Calculated properties

At the r2SCAN level, Bi4MgO9 (P2/c) shows an RMS atomic displacement (Bi, a axis, 298 K) of 0.080 Å, an rms vibrational amplitude of Bi in the b direction at 298 K of 0.083 Å, an rms displacement of Bi along c at 298 K of 0.072 Å, an RMS atomic displacement (Mg, a axis, 298 K) of 0.089 Å, an rms vibrational amplitude of Mg in the b direction at 298 K of 0.121 Å and an rms displacement of Mg along c at 298 K of 0.103 Å.
According to r2SCAN, Pb₂(BO₃)Br (P321) has an energy above the ground-state hull of 0.0 meV per atom, a cohesive energy of the solid of 4.88 eV/atom, a theoretical density of 6.27 g/cm³ and an E_form (SOC) of -1.701 eV/atom.